Computed values

Crystal & Symmetry & Method & Frequency of the lowest Γ-point optical mode (negative values denote imaginary frequencies) [cm-1] \\
\hline
orthorhombic Al$_{4}$TaTi & Amm2, #38 & PET-OMAD-S (machine-learned potential) & 164.7 \\
rhombohedral BiSbSeTe$_{2}$ & R3m, #160 & PET-OMat-S+D3(BJ) (machine-learned potential) & 46.09 \\
tetragonal Al$_{2}$NiNb & I$\bar{4}$m2, #119 & MACE-MPA-0 (machine-learned potential) & 123.1 \\
tetragonal Cu$_{2}$AgCo & P4/mmm, #123 & PET-OMat-S (machine-learned potential) & 92.08 \\
rhombohedral InBP$_{2}$ & R3m, #160 & PET-OMat-S (machine-learned potential) & 104.2 \\
orthorhombic ordered CuCl$_{0.5}$I$_{0.5}$ & Pmc2$_{1}$, #26 & PBE & 29.33 \\
trigonal InBNSb & P3m1, #156 & PBEsol & 62.31 \\
Ti2GaAl & Pmmm & r²SCAN & 153.9 \\
orthorhombic WNbO$_{4}$ & Cmmm, #65 & PBE & 134.6 \\
Cr2PAs & Pmn21 & PBEsol & 159.8 \\
orthorhombic AlIn$_{2}$Sc$_{2}$N$_{5}$ & Imm2, #44 & PBEsol & -164.2 \\
tetragonal AgNaCl$_{2}$ & P4/mmm, #123 & PET-OMAD-S (machine-learned potential) & 51.71 \\